Computed values

[ωB97M-V//ωB97X-D3(BJ)] gaseous BO, name: boron monoxide: energy of the optimised cation relative to the vertically ionised molecule = -0.01 eV, energy change of the anion on relaxation from the neutral geometry = -0.04 eV
[HSE06 on r2SCAN geometries] single Ca interstitial in bond-switching amorphous SiO2 of ordinary density, Fermi level at mid-gap (remark: not checked against measurements; the glass is a bond-switching model): q of the most stable charge state = 2 e